DFT results

## glassy InGaZnO$_4$, In atom (with a share of the trapped electrons; neighbours O at 2.17, 2.20, 2.22 and 2.25 Å; nearest metal In at 2.84 Å; 2.03 Å from the defect) at an O vacancy (charge 0; the missing O was bonded to 2 In, 1 Ga and 1 Zn; nearest metals In at 2.0 Å, In at 2.1 Å, Ga at 2.4 Å, Zn at 2.4 Å and In at 3.2 Å)
r²SCAN results
remark: not checked against measurements; a learned potential made the glass; with the core hole its sign may differ
initial-state In 1s core-level binding energy shift relative to the In average in the defect-free film: 0.31 eV
initial-state In 1s core-level shift (CLS) from the same atom's binding energy in the pristine structure: 0.47 eV